Computed values

When a Bi_Hf center in monoclinic hafnia (P21/c) (charge -1, atom: Hf with 7 O at 1.99 to 2.25 Å, 3.9 Å from the defect) is calculated with r²SCAN, the Bader charge of Hf (ground state) is 2.63 e and the change in the Bader charge of Hf (from the perfect crystal) is -0.02 e.
We ran r2SCAN on r2SCAN+rVV10 geometries on a Hf atom (bonded to 4 Br, and to O of the surface) of intact adsorbed HfBr4 on Si(100)-(2×1) with every dimer capped by one OH and one H, the OH groups aligned on one side of the row (adsorbed at a surface density of 0.85 × 10¹⁴ per cm²) (remark: less sure, as electrons probably drifted into a level that the hole pulls down) and found that its Bader charge of Hf (with the core hole, counting its charge) is 2.13 e and its adsorbate's gain of Bader electrons with the core hole (which overstates the charge transfer) is 0.25.
We ran r2SCAN+rVV10 on one Hf atom on free-standing monolayer 1H-WSe2 with one Se vacancy in the upper face (where it lands from below) and found that its Bader charge of Hf is 0.97 e, its Hirshfeld moment of Hf is 2.07 μB, its net spin moment is 4 μB, its shortest Hf-Se distance is 2.61 Å and its shortest Hf-W distance is 3.40 Å.
When a Hf atom (in C6H18HfN3; bonded to 3 N, and to 3 O of the surface) of the adsorbed product of the step Hf(NMe2)4 → Hf(NMe2)3* + NMe2* on bare monoclinic ZrO2(-111) (coverage 0.75 per nm²) is calculated with r2SCAN on r2SCAN+rVV10 geometries (remark: the product may have lower forms), the Bader charge of Hf (ground state) is 2.47 e, the Bader charge of Hf (with the core hole, counting its charge) is 2.52 e and the adsorbate's gain of Bader electrons with the core hole (which overstates the charge transfer) is 0.40.
We ran r²SCAN on the H_i–Va_Hf center in ordered Hf0.5Zr0.5O2 (Pc) (polar orthorhombic phase, Hf and Zr in alternate (001) planes, charge -1, atom: Hf with 6 O at 2.00 to 2.24 Å, 3.8 Å from the defect) and found that its Bader charge of Hf (ground state) is 2.61 e and its change in the Bader charge of Hf (from the perfect crystal) is -0.05 e.
When a Hf atom (bonded to 3 N and 5 C) of intact adsorbed HfCp(NMe2)3 on bare (110) face of NiAl (adsorbed at a surface density of 1.08 × 10¹⁴ per cm²) is calculated with r2SCAN on r2SCAN+rVV10 geometries (remark: the hole is probably overscreened in this small cell; a charge-transfer final state, so the main line may lie higher), the Bader charge of Hf (with the core hole, counting its charge) is 2.10 e and the adsorbate's gain of Bader electrons with the core hole (which overstates the charge transfer) is 0.73.
When a Hf atom (bonded to 4 Br, and to O of the surface) of intact adsorbed HfBr4 on surface of dried amorphous SiO2, with exposed Si atoms under strain and 1.4 free OH per square nanometre (adsorbed at a surface density of 0.69 × 10¹⁴ per cm²) is calculated with r2SCAN on r2SCAN+rVV10 geometries (remark: one small patch, and a learned potential made the glass; the surface is metastable, as it has a lower form; at best metastable, as a reacted form is lower), the Bader charge of Hf (ground state) is 2.25 e, the Bader charge of Hf (with the core hole, counting its charge) is 2.16 e and the adsorbate's gain of Bader electrons with the core hole (which overstates the charge transfer) is 0.11.
When a Hf atom (in Cl3Hf; bonded to 3 Cl, and to 2 F and O of the surface) of reacted HfCl4 (split into Cl3Hf (on F, O and Zn) and Cl (on Zn)) on fluorinated wurtzite ZnO(10-10), with 11.9 F per nm² (adsorbed at a surface density of 0.75 × 10¹⁴ per cm²) is calculated with r2SCAN on r2SCAN+rVV10 geometries (remark: the surface is metastable, as it has a lower form; other products may be lower), the Bader charge of Hf (ground state) is 2.57 e.
When a Va_Si center in zircon-type hafnium orthosilicate (charge -4, atom: Hf with 8 O at 2.05 to 2.32 Å, 2.8 Å from the defect) is calculated with r²SCAN, the Bader charge of Hf (ground state) is 2.67 e and the change in the Bader charge of Hf (from the perfect crystal) is -0.07 e.
We ran r2SCAN on r2SCAN+rVV10 geometries on a Hf atom (bonded to H and 4 Br) of intact adsorbed HfBr4 on dimerized (100) surface of Si0.5Ge0.5 with (2×1) periodicity and one hydrogen atom adsorbed on each dimer atom (adsorbed at a surface density of 0.82 × 10¹⁴ per cm²) (remark: one random arrangement of the alloy; less sure, as electrons probably drifted into a level that the hole pulls down) and found that its Bader charge of Hf (with the core hole, counting its charge) is 2.03 e and its adsorbate's gain of Bader electrons with the core hole (which overstates the charge transfer) is 0.21.
When a Hf atom (in Cl2H2HfN; bonded to N and 2 Cl, and to 4 N of the surface) of the adsorbed product of the step N-HfCl3* + NH3 → N-HfCl2(NH2)* + HCl (earlier: HfCl4 binds at N-H and loses Cl as HCl) on β-Si3N4(0001) with 6.0 NH2 and 6.0 NH per nm² (coverage 0.67 per nm²) is calculated with r2SCAN on r2SCAN+rVV10 geometries (remark: the product may have lower forms), the Bader charge of Hf (ground state) is 2.47 e, the Bader charge of Hf (with the core hole, counting its charge) is 2.48 e and the adsorbate's gain of Bader electrons with the core hole (which overstates the charge transfer) is 0.55.
We ran r²SCAN on a Hf atom (bonded to 5 O at 2.05 to 2.20 Å and 1 W at 2.83 Å; 2.6 Å into the amorphous HfO2 from the electrode's outer plane) in a stack of amorphous HfO2 between W(110) electrodes (remark: one small model of the interface; the stack has a lower, rebuilt form) and found that its Bader charge of Hf (ground state) is 2.38 e and its gain of electrons on the atom with a core hole (in the bands within about 1 eV of the Fermi level) is 0.44.